Task: estimate the LAK on r2SCAN geometries result for a Ga atom (bonded to 5 O; to 6 O without the defect; 3.49 Å from the defect) at interstitial H (charge -1; as a hydroxyl; nearest metals Ga at 2.5 Å, In at 2.7 Å, In at 2.9 Å, In at 2.9 Å and Zn at 3.0 Å) in amorphous InGaZnO4 (remark: such values missed their lab check; a learned potential made the glass; it may ionize in a larger cell; metals trap two of the electrons, and in HSE06 such forms are almost never as stable as charge +1; includes a lasting rearrangement of the glass).
Answer: quadrupole coupling C_Q of ⁷¹Ga -24.1 MHz